First-principles data

CdHg4ZnSe6 (Cm), (010) surface, 19.2 Å film by PBEsol -> γ_surf 0.2 J/m²
AgCuO (P4_322), (100) slab, 4.4 Å thick by PET-MAD-S 1.6 (machine-learned potential) -> γ_surf 0.8 J/m²